Q: What does r2SCAN give for the (2-1-12) surface of Y3Th6N8 (P-31m)?
A: The E_vac − E_F is 2.1 eV.

Task: estimate the r2SCAN result for the (111) surface plane of CuGe₂ (Fm-3m).
Answer: E_vac − E_F 4.6 eV